Calculated properties

compound  theory  remark  refractive index at 633 nm
amorphous In43Ga40Sn17 oxide  r2SCAN with HSE06's shift  a learned potential made the glass  2.035
amorphous H39B37Si24 (ρ = 2.020 g/cm³)  r2SCAN with HSE06's shift  a learned potential made the glass; this method failed a lab check: refractive index  3.251